compound, space group, case, theory, result
InMnP, P4/nmm, on the lattice of MgMnP, PBEsol, density of states within about 0.2 eV of the Fermi energy 0.918 states/eV per atom; spin polarization near EF -50.68 %; largest on-site spin moment 0.549 μ_B
YRhInGa4, P4/mmm, -, MS2, density of states within about 0.2 eV of the Fermi energy 0.274 states/eV per atom
Ni3C, R-3c, +1% uniaxial strain along [11-20], LDA, density of states within about 0.2 eV of the Fermi energy 0.648 states/eV per atom
RhZn2Ga, P4/mmm, cell parameters taken from RhCu2Ga, r2SCAN, density of states within about 0.2 eV of the Fermi energy 0.336 states/eV per atom; mean magnitude of the group velocity on the Fermi surface 8.649 10⁵ m/s; isotropically averaged Drude plasma energy 7.568 eV; basal-plane Drude plasma energy ħω_p 7.637 eV; c-axis Drude plasma frequency 7.429 eV; ⟨ρλ⟩ (orientational average) 7.939 10⁻¹⁶ Ω m²
TaCr2Mn, F-43m, "(111)-plane biaxial strain: +2.4%, cell clamped out of plane", rSCAN, density of states within about 0.2 eV of the Fermi energy 0.523 states/eV per atom; mean magnitude of the group velocity on the Fermi surface 2.450 10⁵ m/s
NbRuGe, P-6m2, -, SCAN, density of states within about 0.2 eV of the Fermi energy 0.455 states/eV per atom; mean magnitude of the group velocity on the Fermi surface 6.157 10⁵ m/s
Ni3Al2Sn, P-3m1, -, r2SCAN, density of states within about 0.2 eV of the Fermi energy 0.307 states/eV per atom
HfNbC2, R3m, cell parameters taken from TiNbC2, HSE12s+SOC, density of states within about 0.2 eV of the Fermi energy 0.384 states/eV per atom; mean magnitude of the group velocity on the Fermi surface 3.937 10⁵ m/s